Simulation summary

With r²SCAN+rVV10, we obtain for thorium oxytelluride in P4/nmm (at 600 K) a median group velocity of heat-carrying phonons along the direction of highest thermal conductivity of 1.7 km/s and a median heat-carrier lifetime in the most thermally conductive direction of 4.5 ps.